Task: estimate the DFT-PBEsol result for a neutral Vac_V center in monoclinic VMgO2 (C2/m, #12) (32 atoms per supercell) (remark: doubtful: the moment doesn't fit the electron count, so bands are partly filled on this k-mesh).
Answer: total spin moment per cell 2 μ_B and maximum spin magnetic moment on a single atom 1.786 μ_B

Task: estimate the DFT-r2SCAN result for Y substituting for Ta in TaB2 (P-3m1) (1 in 18).
Answer: energy of substitution -0.21 eV

Task: estimate the DFT-r2SCAN result for a neutral Al_Mn center in tetragonal AlGa4Mn (I4/mcm, #140) (24-atom supercell, referenced to the pure elements) (remark: doubtful: it includes the strain energy of another functional's geometry).
Answer: E_f 0.68 eV

Q: What does DFT-r2SCAN give for the (110) surface of monoclinic Sc4SbBi3 (P2/c, #13) (10.6 Å thick)?
A: The N(E) within ~0.2 eV of E_F is 0.109 states/eV per atom.